C12H9ClFNO3 in P-1 / r2SCAN+rVV10 / C44: 5.0 GPa / C55: 3.4 GPa / C66: 9.4 GPa / C14: -0.8 GPa / C15: 1.0 GPa / C16: -1.3 GPa
TlRhF4 in C2/c / r2SCAN / C44: 49.2 GPa / C55: 23.9 GPa / C66: 26.5 GPa / C15: 12.9 GPa / C25: -4.6 GPa / C35: -9.7 GPa
Hf4C2N in C2/m / r2SCAN / C46: -22.0 GPa
Hf3RhPd2Al3 intermetallic in P-62m / r2SCAN / C11: 213 GPa / C12: 114 GPa / C13: 160 GPa / C33: 134 GPa / C44: 90.5 GPa
NpIr2 in Fd-3m / r2SCAN / C11: 304 GPa / C12: 164 GPa / C44: 109 GPa
gold indium sulfide AuInS in P21/c / r2SCAN / C44: 12.5 GPa / C55: 12.8 GPa / C66: 46.9 GPa / C15: 10.2 GPa / C25: -0.5 GPa / C35: -3.2 GPa
Ni2Te3O8 in C2/c / r2SCAN+U / C44: 34.2 GPa / C55: 47.6 GPa / C66: 27.6 GPa / C15: -2.4 GPa / C25: 3.1 GPa / C35: -8.6 GPa
yttrium molybdenum carbide YMoC2 in Pnma / r2SCAN / C44: 117 GPa / C55: 130 GPa / C66: 119 GPa
CuNi2P2O8 in P-1 / r2SCAN+U / C11: 179 GPa / C12: 70.7 GPa / C13: 74.4 GPa / C22: 161 GPa / C23: 77.5 GPa / C33: 207 GPa
AlCaLiF6 (LiCAF) / r2SCAN / C11: 124 GPa / C12: 45.9 GPa / C13: 54.8 GPa / C33: 112 GPa / C44: 53.7 GPa / C15: 19.9 GPa
C10H11FINO2 in P-1 / r2SCAN+rVV10 / C44: 5.9 GPa / C55: 7.6 GPa / C66: 10.3 GPa / C14: -0.6 GPa / C15: 2.6 GPa / C16: 7.8 GPa
Na2CuV2O4F6·2H2O in P21/c / r2SCAN / C44: 29.2 GPa / C55: 19.1 GPa / C66: 35.7 GPa / C15: 8.2 GPa / C25: 0.1 GPa / C35: 2.5 GPa